Simulation summary

When SnSe₂ in P-3m1, no. 164 (on the lattice of SnS2) is calculated with SCAN, the calculated lowest direct band-gap energy E_dir is 1.467 eV. In experiments on unstrained SnSe2 (CdI2 type (C6), P-3m1), the smallest direct gap is 1.62 eV (direct transition, optical absorption).
When TiSrO₃ in Amm2, no. 38 is calculated with GW (G0W0@PBE), the calculated lowest direct band-gap energy E_dir is 3.814 eV. Experiment gives TiSrO3 (cubic perovskite, Pm-3m) a smallest direct gap of 3.75 eV (Γ-Γ).